monoclinic Si₂S₃O (space group #5), (010) plane strained biaxially by +3%; PBEsol; lowest optical phonon at the zone centre (negative if imaginary) 95.62 cm⁻¹
tetragonal SnAlCuSe₄ (space group #82), (001) plane strained biaxially by +2%, remaining dimensions unchanged; PET-OMAD-S (machine-learned potential); lowest optical phonon at the zone centre (negative if imaginary) 64.77 cm⁻¹
monoclinic SnLa₂Se₄ (space group #12), cell parameters taken from Y₂SnSe₄; r²SCAN; lowest optical phonon at the zone centre (negative if imaginary) 50.83 cm⁻¹; mean electronic relative permittivity 8.982; long-wavelength refractive index (mean over directions) 2.997
tetragonal Mg₂NaRbSb₂ (space group #99), cell parameters taken from RbNaMg₂As₂; PBEsol; lowest optical phonon at the zone centre (negative if imaginary) 74.37 cm⁻¹
rhombohedral Al₄CdP₄Te (space group #160), uniaxial [112̄0] strain of -2%; SevenNet-0 (machine-learned potential); lowest optical phonon at the zone centre (negative if imaginary) 27.39 cm⁻¹
tetragonal In₂CdSiN₄ (space group #121), at 15 GPa; PBEsol; lowest optical phonon at the zone centre (negative if imaginary) 112.6 cm⁻¹
monoclinic HgCdZn₂S₃Se (space group #6), (001) plane strained biaxially by -2.4%; r²SCAN; lowest optical phonon at the zone centre (negative if imaginary) 20.50 cm⁻¹
orthorhombic PtCsH₂ (space group #63), cell parameters taken from FrPtH₂; PET-MAD-S 1.6 (machine-learned potential); lowest optical phonon at the zone centre (negative if imaginary) 46.58 cm⁻¹
TlSe-type In₀.₅Ga₀.₅Te (space group #140); PET-MAD-S 1.6 (machine-learned potential); lowest optical phonon at the zone centre (negative if imaginary) -31.50 cm⁻¹
tetragonal AlBa₂O₃Cl (space group #129); r²SCAN; lowest optical phonon at the zone centre (negative if imaginary) 41.60 cm⁻¹; mean electronic relative permittivity 3.599; long-wavelength refractive index (mean over directions) 1.897; birefringence (extraordinary less ordinary index) -0.016
orthorhombic TaHf₂N₃ (space group #71); r²SCAN; lowest optical phonon at the zone centre (negative if imaginary) 67.72 cm⁻¹
triclinic AsPO₂F₆ (space group #2); HSE06+D3(BJ); lowest optical phonon at the zone centre (negative if imaginary) 33.57 cm⁻¹